r²SCAN+rVV10 predicts that triclinic C16H15N3OS [P-1, No. 2] has an average Bader volume of C of 10.1 Å3, an average Bader volume of H of 6.4 Å3, an average Bader volume of O of 13.3 Å3, an average Bader volume of N of 12.8 Å3 and an average Bader volume of S of 31.4 Å3.

r²SCAN gives TiV4Si3 [I4/mcm] an average Bader volume of Ti of 10.3 Å3, an average Bader volume of V of 11.1 Å3 and an average Bader volume of Si of 17.4 Å3.

r²SCAN gives Ba3CaSb2O6 [P-3m1] an average Bader volume of Ba of 24.5 Å3, an average Bader volume of Ca of 10.8 Å3, an average Bader volume of Sb of 24.8 Å3 and an average Bader volume of O of 14.6 Å3.

r²SCAN predicts that monoclinic AsGaO6Yb2 [C2/m, No. 12] has an average Bader volume of Yb of 13.4 Å3, an average Bader volume of Ga of 7.0 Å3, an average Bader volume of As of 7.3 Å3 and an average Bader volume of O of 11.7 Å3.